With transition-state theory on optB88-vdW//r2SCAN+rVV10, we obtain for the reaction O-H* + RuO4 → O-RuO3(OH)* at a full inhibitor layer of benzotriazole (bound by benzotriazole + OH* → C6H4N3* + H2O; 2.1 per nm²), less one molecule per cell, on amorphous SiO2 surface bearing 4.1 OH groups per nm² (1.45 nm² cell, gas at 10 Pa) (remark: not checked against measurements; one patch of a glass that a learned potential made; the reference layer relaxed to a lower form; the slab has a lower form; with estimated vibrations) a log10 of the forward rate constant from the adsorbed state (s⁻¹) at 250 °C of 0.1.
With a mean-field microkinetic model on optB88-vdW//rev-vdW-DF2 (worse than guessing on published processes), we obtain for thermal NiSi ALD on the Ni/Si-terminated (111) face of NiSi with (η⁵-C5H5)Ni(NO) in the first half-cycle and SiH2Cl2 in the second (doses: 10 Pa for 2 s then 100 Pa for 10 s, with 5 s purges) (remark: this model missed its lab check; the model has no sink for the precursor's carbon, so any that stays limits growth; some by-products' volatility is assumed; saturation is unsure, as dense layers rebuild the surface; no growth of NiSi, with solid C favoured; that may be false, as this functional puts deposition too far uphill; not yet steady) a net Ni atom uptake per ALD cycle at 200 °C of 0.0059 atoms/nm², a net Si atom uptake per ALD cycle at 200 °C of 0.00 atoms/nm², a net Ni atom uptake per ALD cycle at 300 °C of 0.0065 atoms/nm², a net Si atom uptake per ALD cycle at 300 °C of 0.0054 atoms/nm², a net Ni atom uptake per ALD cycle at 400 °C of 0.00 atoms/nm² and a net Si atom uptake per ALD cycle at 400 °C of 0.019 atoms/nm².
Calculations on a Cu atom occupying a Si lattice site in 4H-CSi (on the hexagonal site of Si, net spin 3 μB at charge 0 and 2 μB at charge -1) with HSE06 yield a charge-state transition level (0/-) referenced to the VBM of 1.24 eV and a charge-state transition level (0/-) under the CBM of 1.90 eV.
Calculations on the reaction AlH2(Me-amd)* → AlH(Me-amd)* + H* on Al/Rh-terminated RhAl(110) (Me-amd: N,N'-dimethylacetamidinate) with rev-vdW-DF2 (remark: this method puts whole depositions too far uphill) yield a ΔrE for separately adsorbed species of -0.05 eV.
With HSE06-D3(BJ)//r2SCAN+rVV10, we obtain for H2 adsorbed on Si(100) (2×1) reconstructed surface with every dimer atom capped by one H (1.18 nm² cell) (remark: not checked against measurements) a molecular adsorption energy (negative if bound) of -0.08 eV.
Calculations on the reaction O-H* + Mo(PhEt)2 → O-Mo(PhEt)(PhEt·H)* (Mo(PhEt)2 = bis(ethylbenzene)molybdenum) at a full inhibitor layer of aniline (bound by aniline + OH* → C6H6N* + H2O; 4.5 per nm²), less one molecule per cell, on amorphous Al2O3 surface bearing 7.2 OH groups per nm² (1.11 nm² cell, gas at 10 Pa) with transition-state theory on rev-vdW-DF2//r2SCAN+rVV10 (remark: not checked against measurements; from a constrained structure, not a true saddle; one patch of a glass that a learned potential made; the final products' energy is unknown; the slab has a lower form; with estimated vibrations) yield a log10 of the net turnover frequency in s⁻¹ at 150 °C, neglecting competing reactions of -76.6, a log10 of the net turnover frequency in s⁻¹ at 250 °C, neglecting competing reactions of -62.4 and a log10 of the net turnover frequency in s⁻¹ at 350 °C, neglecting competing reactions of -52.7.
Calculations on InMe3 adsorbed on bare θ-TaN(0001), ending in Ta (coverage 1.12 per nm², reacted: split into InCH3 (on Ta), CH2 (on Ta), H (on Ta) and CH3 (on Ta), 2 In-C and 1 C-H bonds opened) with r2SCAN+rVV10 (remark: this method missed its lab check; the surface is metastable, as it has a lower form; other products may be lower) yield a reactive chemisorption energy, gas-phase reference (negative = exothermic) of -7.73 eV.
Calculations on Si–Br bond rupture in liquid water by H2O attack on Si(SiH3)3–Br (a model cluster for halogen-etched Si) (3 further explicit waters, in pure water, an alternative to the lowest path found, direct path with no adduct) with ωB97M-V/C-PCM//B3LYP-D4 (remark: this method missed its lab check; rough, as a constrained structure stands in for a saddle) yield a ΔG‡(25 °C, largest rise from reactants or any earlier minimum) of 29.3 kJ mol⁻¹.